Simulation summary

Compound; Symmetry; Method; Remark; E_f [eV/atom]; observed
GeHfCSn; P3m1; LAK; doubtful: it includes the strain energy of another functional's geometry; 0.50; -
Ba3ZrTi2O9; Amm2; MACE-MPA-0+D3(BJ) (machine-learned potential); -; -3.35; -
MnP-type NiSi; -; LAK; doubtful: it includes the strain energy of another functional's geometry; -0.32; formation enthalpy = -85.3 kJ/mol (298 K)
Hf2CSi; Imm2; WC; -; -0.36; -
Hf3ZrNb2N6; P3m1; LAK; doubtful: it includes the strain energy of another functional's geometry; -1.51; -
ordered Sc0.5Ga0.5N; Pmmn; GGA-PBE; -; -0.92; -
fluorite MgF2; -; GGA-PBE; -; -3.41; MgF2 (sellaite, P42/mnm): formation enthalpy = -1124.2 kJ/mol, or -3.884 eV/atom (298 K)
FeCo2Pt4; R-3m; PET-OMat-S (machine-learned potential); -; -0.08; -
SnGe2SiO8; Cmm2; GGA-PBE; doubtful: it includes the strain energy of another functional's geometry; -1.77; -
PtNi3Si2; P-3m1; GGA-PBEsol; doubtful: it includes the strain energy of another functional's geometry; -0.56; -
KNiO2; I-42d; DFT-LDA; doubtful: it includes the strain energy of another functional's geometry; -1.18; -
ordered Si0.5Ge0.5O2; P-4m2; rev-vdW-DF2; -; -2.15; -
Au4InSn; C2; DFT-LDA; doubtful: it includes the strain energy of another functional's geometry; -0.09; -
Pb2Zr2Se3Te3; Amm2; vdW-DF-cx; doubtful: it includes the strain energy of another functional's geometry; -0.67; -
GeSc2Se2Te2; Pmm2; GGA-PBE; -; -0.97; -
TiSi2O6; C222; SevenNet-l3i5+D3(BJ) (machine-learned potential); -; -2.84; -